Simulation summary

crystal  space group  case  theory  result
orthorhombic titanium oxide (Ti2O3)  Immm  (011) face, top layer O, then Ti, O and Ti  r2SCAN+U  surface formation energy 1.01 J m⁻²
BaAgScS3  Pnma  interstitial H, in the growth that favours it most  r2SCAN with HSE06 band edges  formation energy in the +1 charge state with the Fermi level at the valence band maximum 0.46 eV; formation energy in the 0 charge state with the Fermi level at the valence band maximum 2.21 eV; formation energy in the -1 charge state with the Fermi level at the valence band maximum 3.24 eV
Ge  -  Be(i) diffusion, diamond-cubic, q=+2  HSE06  E_mig for diffusion in three dimensions 0.10 eV
triclinic Bi6Ti3TeO18  P1  v(Bi) defect, 1a position with (x, y, z) = (0.28, 0.48, 0.61)  HSE06  charge-state transition level (+/0) referenced to the VBM 0.94 eV; charge-state transition level (+/0) under the CBM 2.80 eV